DFT results

crystal	system	functional	remark	(+7/+5) level relative to the valence band maximum [eV]
monoclinic hafnia	S-H pair (S_O–H_i)	r²SCAN	S_O–H_i(+7) is lower with its parts further apart; S_O–H_i(+7) may not be converged; S_O–H_i(+5) may not be converged; a level of S_O–H_i may be missing	0.05